DyMgPdAg (F-43m, #216) | r²SCAN | r2SCAN resistivity of a square wire of width 8 nm at room temperature: 29.6 μΩ-cm
SmAgBi2 (P4/nmm, #129) | r²SCAN | r2SCAN resistivity of a square wire of width 8 nm at room temperature: 41.9 μΩ-cm
CaAu2 (Imma) | r²SCAN | r2SCAN resistivity of a square wire of width 8 nm at room temperature: 21.9 μΩ-cm
PdZnAs (F-43m, #216) | r²SCAN | r2SCAN resistivity of a square wire of width 8 nm at room temperature: 55.1 μΩ-cm
LiMgPt (Cmcm, #63) | r²SCAN | r2SCAN resistivity of a square wire of width 8 nm at room temperature: 22.3 μΩ-cm
Sc3HfN4 (Pm-3m, #221) | r²SCAN | r2SCAN resistivity of a square wire of width 8 nm at room temperature: 25.1 μΩ-cm
ScTi2N3 (Immm, #71) | r²SCAN | r2SCAN resistivity of a square wire of width 8 nm at room temperature: 25.2 μΩ-cm
Ni3GeTe2 (P63/mmc) | r²SCAN | r2SCAN resistivity of a square wire of width 8 nm at room temperature: 32.9 μΩ-cm
MAX-phase Hf2AlC | r²SCAN | r2SCAN resistivity of a square wire of width 8 nm at room temperature: 21.9 μΩ-cm
PbPt6O8 (Pm-3) | r²SCAN | r2SCAN resistivity of a square wire of width 8 nm at room temperature: 25.2 μΩ-cm
Li2Zr4N5 (P-3m1, #164) | r²SCAN | r2SCAN resistivity of a square wire of width 8 nm at room temperature: 43.1 μΩ-cm
Pd2Ag11Zn7 (P4/mmm, #123) | r²SCAN | r2SCAN resistivity of a square wire of width 8 nm at room temperature: 19.5 μΩ-cm
Hf2Si3 (Pmmn, #59) | r²SCAN | r2SCAN resistivity of a square wire of width 8 nm at room temperature: 33.5 μΩ-cm
DyCoGa5 (P4/mmm, #123) | r²SCAN | r2SCAN resistivity of a square wire of width 8 nm at room temperature: 24.5 μΩ-cm
TbNiAl2 (Cmcm, #63) | r²SCAN | r2SCAN resistivity of a square wire of width 8 nm at room temperature: 23.4 μΩ-cm
DyCuAl3 (I4mm, #107) | r²SCAN | r2SCAN resistivity of a square wire of width 8 nm at room temperature: 34.6 μΩ-cm
Zr4B6S (P63/mmc) | r²SCAN | r2SCAN resistivity of a square wire of width 8 nm at room temperature: 26.6 μΩ-cm
TiNbB4 (P6/mmm, #191) | r²SCAN | r2SCAN resistivity of a square wire of width 8 nm at room temperature: 16.3 μΩ-cm
Mg2Hf2PdCdB6 (P3m1, #156) | r²SCAN | r2SCAN resistivity of a square wire of width 8 nm at room temperature: 24.6 μΩ-cm
TiP-type HfAs (P63/mmc, #194) | r²SCAN | r2SCAN resistivity of a square wire of width 8 nm at room temperature: 55.1 μΩ-cm
Y2Cu3Zn8Al6 (R-3m, #166) | r²SCAN | r2SCAN resistivity of a square wire of width 8 nm at room temperature: 33.5 μΩ-cm
LuHf3Be4Ge4 (P-6m2, #187) | r²SCAN | r2SCAN resistivity of a square wire of width 8 nm at room temperature: 36.8 μΩ-cm
MgPd4Au3 (I4/mmm, #139) | r²SCAN | r2SCAN resistivity of a square wire of width 8 nm at room temperature: 23.9 μΩ-cm
Y5RhAu9 (Cm, #8) | r²SCAN | r2SCAN resistivity of a square wire of width 8 nm at room temperature: 37.6 μΩ-cm